First-principles data

Experiment gives InAs (F-43m) a formation enthalpy of -0.304 eV/atom (298 K). Within PBE+D3(BJ), 2H-InAs (remark: doubtful: it includes the strain energy of another functional's geometry) is found to have an enthalpy of formation of -0.16 eV atom⁻¹. Ti3W3Al2C4 (P-3m1) was studied in DFT-LDA (remark: doubtful: it includes the strain energy of another functional's geometry), where its enthalpy of formation equals -0.42 eV atom⁻¹. RuAuGe2 (Pmn21) was studied in DFT (PBEsol), where its enthalpy of formation equals -0.12 eV atom⁻¹. K2TeO3 (P-3) was studied in DFT (PBE) (remark: doubtful: it includes the strain energy of another functional's geometry), where its enthalpy of formation equals -1.52 eV atom⁻¹. Within DFT-LDA, SrPbTi2O6 (I-42m) is found to have an enthalpy of formation of -3.07 eV atom⁻¹. Experiment gives CaZrO3 (Pnma) a formation enthalpy of -1765.2 kJ/mol (298 K). Within LAK, CaZrO3 (P3m1) (remark: doubtful: it includes the strain energy of another functional's geometry) is found to have an enthalpy of formation of -3.48 eV atom⁻¹. SrLa (P-6m2) was studied in DFT (PBE) (remark: doubtful: it includes the strain energy of another functional's geometry), where its enthalpy of formation equals 0.16 eV atom⁻¹. ZrSiC2 (R3m) was studied in SevenNet-l3i5 (machine-learned potential), where its enthalpy of formation equals 0.08 eV atom⁻¹.